Relaxed structures from a DFT study of the aqueous cleavage of the Ge-Si bond of Ge(SiH3)2(OH)-SiH3 (a cluster model of SiGe) by F⁻ with NH4⁺; 3 further explicit waters, its parts already together

They can include metastable forms and fragments. Learned potentials proposed many of the starting structures.

The reactants' complex (1 F, 1 Ge, 20 H, 1 N, 4 O and 3 Si atoms, singlet), relaxed in B3LYP-D4 in a continuum of water:
30
pbc="F F F"
O 0.184 -0.384 0.179
Ge 0.012 -1.374 -1.373
Si 0.091 0.203 -3.187
Si 1.822 -2.952 -1.385
Si -2.153 -2.354 -1.065
F 0.514 3.178 1.473
N -1.51 1.838 0.478
O -0.56 -0.654 2.836
O 2.114 1.513 0.285
O 0.184 1.909 3.719
H 0.974 0.219 0.183
H -0.919 1.268 -2.955
H 1.438 0.824 -3.27
H -0.208 -0.486 -4.469
H 3.119 -2.227 -1.374
H 1.746 -3.797 -2.605
H 1.743 -3.822 -0.183
H -2.16 -3.19 0.162
H -3.167 -1.277 -0.926
H -2.493 -3.2 -2.237
H -1.89 2.208 -0.398
H -0.765 2.487 0.871
H -2.272 1.718 1.152
H -1.041 0.92 0.303
H -0.302 -0.642 1.887
H -0.291 0.231 3.168
H 2.85 1.313 0.882
H 1.559 2.192 0.764
H 0.357 2.431 2.886
H 1.026 1.906 4.198

The products' complex (1 F, 1 Ge, 20 H, 1 N, 4 O and 3 Si atoms, singlet), relaxed in B3LYP-D4 in a continuum of water:
30
pbc="F F F"
O 0.83 0.358 0.034
Ge -1.005 0.253 0.15
Si -1.826 0.022 2.381
Si -2.09 1.401 -1.64
Si 2.031 -1.642 2.405
F -0.949 2.388 0.915
N 0.068 -1.717 -3.025
O 1.713 0.509 -2.508
O -1.082 -1.517 -0.555
O 1.494 2.648 1.595
H 0.507 2.657 1.423
H -3.078 0.808 2.523
H -2.131 -1.395 2.719
H -0.816 0.528 3.345
H -1.189 2.459 -2.162
H -2.428 0.481 -2.762
H -3.348 2.024 -1.156
H 0.652 -2.062 2.056
H 2.032 -0.242 2.889
H 2.918 -1.78 1.226
H -0.627 -1.602 -3.77
H 1.4 1.346 -2.884
H 0.72 -0.898 -3.013
H -0.413 -1.743 -2.079
H 1.415 0.523 -1.558
H 1.185 1.097 0.574
H 2.534 -2.525 3.49
H -0.7 -2.165 0.057
H 1.59 2.368 2.517
H 0.592 -2.583 -3.186

An intermediate (1 F, 1 Ge, 20 H, 1 N, 4 O and 3 Si atoms, singlet), relaxed in B3LYP-D4 in a continuum of water:
30
pbc="F F F"
O -0.734 0.043 0.208
Ge 0.631 1.196 0.489
Si -0.076 3.12 1.753
Si 1.959 1.172 -1.515
Si -3.017 0.718 2.386
F 1.669 0.265 1.691
N 0.23 -2.564 -0.394
O 0.092 -2.119 -3.216
O -1.596 -0.119 -2.407
O 2.786 -2.1 0.786
H -1.499 0.216 0.884
H -1.239 3.733 1.073
H 1.059 4.079 1.772
H -0.409 2.708 3.135
H 2.18 -0.241 -1.905
H 3.251 1.843 -1.233
H 1.221 1.898 -2.576
H -4.349 -0.025 2.377
H -2.67 0.501 3.854
H -3.571 2.132 2.515
H -0.288 -3.385 -0.068
H 1.194 -2.564 0.003
H -1.489 0.76 -2.8
H 0.264 -2.55 -1.436
H -0.49 -1.34 -3.029
H 0.924 -1.738 -3.534
H 2.485 -1.271 1.209
H -1.34 -0.008 -1.459
H 3.065 -2.67 1.518
H -0.241 -1.688 -0.081
